Mn2Co3Ga [Cmmm, #65] by r2SCAN → formation energy -0.2 eV/atom
LaCrTeO6(10-13) slab [P-31c, #163] by r2SCAN (remark: may be polar) → surface energy 1.2 J/m2
Ca3PN [Pm-3m], (211) surface by r2SCAN+rVV10 → surface energy 1.2 J/m2
Sc2SnSb [Cmcm, #63] by optB86b-vdW → formation energy -0.8 eV/atom